crystal & case & theory & remark & result \\
\hline
reaction Ru(CH2CHCH2)2(cod)* → Ru(CH2CHCH2)(CH2CHCH)(cod)* + H* on Ru(0001) precovered with 7.5 CO per nm² & 1.59 nm² cell, cod: 1,5-cyclooctadiene & harmonic transition-state theory on RPBE//rev-vdW-DF2 & may be too fast, as any rise to the separated fragments isn't counted; the reactant is unbound in this method, so this means little & lg(k_fwd/s⁻¹) at 200 °C 7.3; lg(k_fwd/s⁻¹) at 300 °C 8.3; lg(k_fwd/s⁻¹) at 400 °C 9.0 \\
decomposition of surface-bound CH3OH to surface-bound CH3O and H on Ir(111) with 3.9 coadsorbed CO per nm² & lateral cell area: 1.03 nm² & harmonic transition-state theory on r2SCAN+rVV10//rev-vdW-DF2 & the same calculation in rev-vdW-DF2 missed its lab check on clean surfaces' barriers & lg(k_fwd/s⁻¹) at 200 °C 6.1; lg(k_fwd/s⁻¹) at 300 °C 7.2; lg(k_fwd/s⁻¹) at 400 °C 8.0; log10 of the reverse rate constant in s⁻¹ at 300 °C, per site at unit coverages 8.8 \\
the reaction Rh(acac)(cod)* → Rh(cyclo[CH2CH2CHCHCH2CHCHCH])(acac)* + H* on Rh(211) precovered with 7.9 O per nm² & 1.78 nm² cell, acac: acetylacetonate, cod: 1,5-cyclooctadiene & harmonic transition-state theory on r2SCAN+rVV10//rev-vdW-DF2 & the same calculation in rev-vdW-DF2 missed its lab check on clean surfaces' barriers; the surface itself rearranges; the barrier may be too high, as the path starts above the reactants' lowest state; the slab's lower magnetic state isn't used; may be too fast, as any rise to the separated fragments isn't counted & lg(k_fwd/s⁻¹) at 200 °C 1.5; lg(k_fwd/s⁻¹) at 300 °C 3.5; lg(k_fwd/s⁻¹) at 400 °C 4.9 \\
decomposition of surface-bound CH3CH2OH to surface-bound CH3CH2O and H on Mo(110) with 1.8 coadsorbed CH2CHCHCH2 per nm² & lateral cell area: 1.12 nm² & harmonic transition-state theory on optB88-vdW//rev-vdW-DF2 & the same calculation in rev-vdW-DF2 missed its lab check on clean surfaces' barriers; the layer has a lower arrangement that the search missed & lg(k_fwd/s⁻¹) at 200 °C 11.7; lg(k_fwd/s⁻¹) at 300 °C 12.0; lg(k_fwd/s⁻¹) at 400 °C 12.3; log10 of the reverse rate constant in s⁻¹ at 300 °C, per site at unit coverages -3.5 \\